Calculated properties

formula & space group & case & method & remark & result \\
\hline
cubic boron arsenide & - & H$_\text{i}$ center, charge -1, no free-carrier scattering & PBEsol (partly with r2SCAN force constants) + T-matrix and Boltzmann transport & the same calculation in r2SCAN missed its lab check on dopants that give free carriers; from a small supercell, whose images affect the defect strongly & defect density required to reduce the lattice thermal conductivity by 10% at 300 K 1e+18 cm⁻³; defect density required to reduce the lattice thermal conductivity by 50% at 300 K 1.1e+19 cm⁻³ \\
Al (aluminum) & #225 & nitrogen interstitial at an intrinsic-type stacking fault with (111) fault plane & PBEsol on rescaled r2SCAN geometries (VASP) & not checked against measurements & segregation energy at the lowest-energy site in the fault (negative = bound) -0.040 eV \\
amorphous Hf2Si2O5N2 & - & reaction Hf-N + NH3 → Hf-NH2 + H-N of one molecule with one Hf-N bond, at one 2.38 Å bond picked as typical, with the attacked Hf bonded to 4 O and 2 N, and the leaving N to 2 Si and 2 Hf at angles of 94°, 96° and 141° to the bond & r2SCAN+rVV10 & a learned potential made the glass & ΔE$_{ZPE}$ (free gas + empty glass → pre-reactive complex) 0.15 eV \\
HCl(a) → Cl(a) + H(a) dissociation step on the Al-terminated Al$_{3}$Ta(110) facet & - & - & optB88-vdW//rev-vdW-DF2 & not checked against measurements & reaction energy with each species adsorbed separately -1.34 eV \\
isolated neutral Cr–Os diatomic system & - & lowest electronic state found, head-on collision, by centre-of-mass energy & scalar-relativistic ωB97M-V & not checked against measurements; lacks spin-orbit coupling, which matters here & distance of closest approach at 1 eV 1.702 Å; distance of closest approach at 3 eV 1.585 Å; distance of closest approach at 10 eV 1.437 Å; distance of closest approach at 30 eV 1.264 Å; distance of closest approach at 100 eV 1.048 Å \\
amorphous InGaZnO4 (cooled at 270 K/ps) & - & O atom (bonded to 2 In, 1 Ga and 1 Zn; 3.50 Å from the defect) at an O vacancy (charge +2; the missing O was bonded to 3 In and 1 Zn; nearest metals In at 1.8 Å, Zn at 2.2 Å, In at 2.4 Å, In at 2.6 Å and Zn at 3.3 Å) & HSE06 on r2SCAN geometries & such values missed their lab check; a learned potential made the glass; includes a lasting rearrangement of the glass & ¹⁷O NMR quadrupolar coupling parameter C_Q 4.05 MHz \\
Σ19 (331)[1-10] symmetric tilt grain boundary in CsCl-type RhAl & - & - & LAK + Landauer transport & the same calculation in r2SCAN missed its lab check on pure metals' clean boundaries & RA product 4.20 fΩ m²; 1 − T̄ (T̄ = mean electron transmission probability) 62.9 %; Landauer conductance per unit cross-sectional area 0.1498 ×10¹⁵ S/m² \\
ZnSe & F-43m & slip by 1/2[1-10] on (110) & DFT (r2SCAN) & not checked against measurements & γ$_{us}$ (normal relaxation only) 993 mJ/m²; u$_{max}$/u$_{slip}$ on the γ-line, with relaxation only perpendicular to the slip plane 0.5; τ$_{max}$ (relaxed only along the normal) 8.75 GPa \\